Simulation summary

Within hybrid DFT (HSE06), PtPdFe3 (I4mm, No. 107) is found to have a net magnetic moment of 1.93 μB per atom. AgCuAl2Se2Te2 (C2) was studied in DFT-PBEsol, where its hole mass (harmonic mean over directions) equals 0.289 m_e. Mn2CoGa (F-43m, No. 216) was studied in RPA@PBEsol (remark: doubtful: it includes the strain energy of another functional's geometry), where its formation energy equals -0.23 eV per atom. Within DFT (r2SCAN), ordered PbSbO2I0.5Cl0.5 (Amm2, No. 38) is found to have a hole mass (harmonic mean over directions) of 2.236 m_e. Within DFT (r2SCAN), ordered In0.25Ga0.25Al0.5Sb0.5As0.5 (P222, No. 16) (superlattice period 2 + 2) is found to have a density of 5.935 g/cm³, a mean distance to the nearest neighbour of 2.691 Å, a lattice constant a of 3.125 Å, a lattice constant b of 7.467 Å, a lattice constant c of 15.15 Å and a mean distance from Sb to its 6 nearest neighbours of 2.952 Å. YSiGe (P6/mmm, No. 191) (superlattice period 3 + 3) was studied in r2SCAN+D3(BJ)+SOC, where its volume equals 20.0 Å³ per atom. Sc2AlGaN4 (Pm) (3 + 3 superlattice) was studied in hybrid DFT (HSE06), where its onset of strong absorption (10 per μm) equals 4.840 eV, its reflectance at 589 nm equals 17.81 %, its refractive index at 589 nm equals 2.461, its extinction coefficient at 589 nm equals 0.000, its refractive index at 193 nm equals 3.214 and its extinction coefficient at 193 nm equals 1.730. Within DFT (r2SCAN), LaNbVSi2C (P4/mmm, No. 123) (superlattice period 1 + 1) is found to have a volume of 16.7 Å³ per atom.